{"compound": "low-cristobalite SiO2(101) (single-silanol coverage: 4.9 nm⁻²)", "system": "band of the Si-O stretch of O bonded to Mo and Si (mixed with the Mo-O stretch of O bonded to Mo and Si; one mode per cell) at the reacting site after the step O-MoCl4* + H2O → O-MoCl3(OH)* + HCl (earlier: MoCl5 binds at O-H and loses Cl as HCl), 1.6 nm² cell", "method": "DFT (PBEsol)", "remark": "the product may have lower forms", "avg. bond length (stretching bonds) [Å]": 1.673}